First-principles data

hydroxylated rutile-phase SnO2(110) with 4.7 on-top OH and 4.7 bridging OH per square nanometre, surface O atom (bonded to 2 Sn, and to Ga of the adsorbate; 0.7 Å below the adsorbate-free surface's top heavy atom) beside the adsorbed product of the step O-H* + GaMe3 → O-GaMe2* + CH4, surface coverage 0.78 nm⁻² | r2SCAN+rVV10 (remark: the product may have lower forms) | shortest bond length O-Sn 2.05 Å | longest bond length O-Sn 2.06 Å | bond length O-Ga (to the adsorbate) 1.95 Å